Simulation summary

PET-OMAD-S (machine-learned potential) gives Ge2 Si2 Ta1 Zr3 [Fmmm] (remark: doubtful: the cell and its end members may not have kept one structure) an energy of mixing ΔE_mix (reference states: Zr₂SiGe and Ta₂SiGe, both in space group Pmmm) of 12.84 meV/atom.